According to r²SCAN, orthorhombic RhZn₃ (Pmmn, No. 59) has a calculated band gap of 0.00 eV.
According to r²SCAN+rVV10, triclinic C₆H₁₈Cl₄CoN₂ (P-1, No. 2) has a N 2p orbital occupancy per atom of 3.7, an occupied N 2p band center relative to the valence band maximum of -8.45 eV, a H 1s orbital occupancy per atom of 0.6, an occupied H 1s band center relative to the valence band maximum of -6.05 eV, a Co 3d orbital occupancy per atom of 7.3 and an occupied Co 3d band center relative to the valence band maximum of -2.10 eV.
According to r²SCAN+rVV10, monoclinic Sc₄PI₅ (C2/m, No. 12) has an optical reflectivity R at 450 nm of 11 %, an optical reflectivity R at 550 nm of 23 %, an optical reflectivity R at 633 nm of 33 % and an optical reflectivity R at 650 nm of 34 %.
At the r²SCAN level, trigonal PtSbSe (P3m1, No. 156) shows a V/N of 22.1 Å3/atom.